compound; theory; remark; result
Mo(110)/N-terminated tungsten carbide-structured TaN(0001) stack; r2SCAN+rVV10; -; "interface separation energy 5.81 J/m^2; W_adh (upper limit 2 × metal surface energy) 5.81 J/m^2; Young contact angle θ_Y 43.6 degrees; equilibrium interfacial distance d_0 1.49 angstrom"
TaS2(0001) on CaWO4(101); r2SCAN+rVV10; this method failed a lab check: work of separation; work of separation per unit area 0.344 J/m^2
YRh2(100) on Ti6Ge5(010); r2SCAN+rVV10; -; "work of separation per unit area 3.57 J/m^2; smallest cross-interface atomic separation 2.27 angstrom; work function difference (YRh2 minus Ti6Ge5) 0.334 eV"
Li3NbO4(110) on NaErS2(10-14); r2SCAN+rVV10; -; "work of separation per unit area 0.780 J/m^2; smallest cross-interface atomic separation 2.26 angstrom; interface dipole potential -0.833 eV"
BaMoO3(110) on Nb3Si2(110); r2SCAN+rVV10; -; "work of separation per unit area 2.46 J/m^2; smallest cross-interface atomic separation 1.67 angstrom; work function difference (BaMoO3 minus Nb3Si2) -1.02 eV"
MoSi2(110) on MoSe2(0001); r2SCAN+rVV10; this method failed a lab check: work of separation; work of separation per unit area 0.664 J/m^2
ZnF2(100) on Na2HgO2(001); r2SCAN+rVV10; -; "work of separation per unit area 0.241 J/m^2; smallest cross-interface atomic separation 2.46 angstrom; interface dipole potential 0.834 eV"
CdTe(110) on InF3(01-12); r2SCAN+rVV10; -; "work of separation per unit area 0.673 J/m^2; smallest cross-interface atomic separation 2.17 angstrom; interface dipole potential -0.644 eV"